DFT results

Task: estimate the HSE result for W_{Y} in Y2O3 glass (mean over sites) (remark: this method missed its lab check; a learned potential made the glass; only 2 of 5 sites gave a value).
Answer: vertical level position in the gap measured from E_V, charge change +1 to 0 4.96 eV and vertical charge transition level below the CBM, charge +1 to 0 0.16 eV

Task: estimate the HSE result for Sn on Hf's site in amorphous HfAl2O5 (mean over sites) (remark: this method missed its lab check; a learned potential made the glass).
Answer: vertical level position in the gap measured from E_V, charge change -2 to -1 2.01 eV and vertical charge transition level below the CBM, charge -2 to -1 3.72 eV

Q: What does HSE give for vanadium incorporated on the Hf site in HfSiO4 glass (mean over sites) (remark: this method missed its lab check; a learned potential made the glass)?
A: The vertical level position in the gap measured from E_V, charge change -1 to 0 is 1.78 eV, the vertical charge transition level below the CBM, charge -1 to 0 is 4.16 eV, the vertical level position in the gap measured from E_V, charge change -1 to -2 is 6.05 eV, the vertical charge transition level below the CBM, charge -1 to -2 is -0.13 eV, the vertical level position in the gap measured from E_V, charge change -2 to -1 is 3.64 eV and the vertical charge transition level below the CBM, charge -2 to -1 is 2.29 eV.

Q: What does HSE give for C on O's site in amorphous SnO2 (mean over sites) (remark: this method missed its lab check; a learned potential made the glass; only 1 of 6 sites gave a value)?
A: The vertical level position in the gap measured from E_V, charge change +1 to +2 is 0.84 eV and the vertical charge transition level below the CBM, charge +1 to +2 is 1.54 eV.